Simulation summary

At the r²SCAN level, an O atom (bonded to 1 In, 2 Ga and 1 Zn at 1.95 to 2.24 Å) in a-InGaZnO$_{4}$ cooled at a rate of 3 × 10¹² K/s (defect-free, melt-quenched sample 3) (remark: such values missed their lab check; a learned potential made the glass) shows a NQCC C_Q for ¹⁷O of -2.53 MHz and an electric-field-gradient (EFG) asymmetry η of 0.51.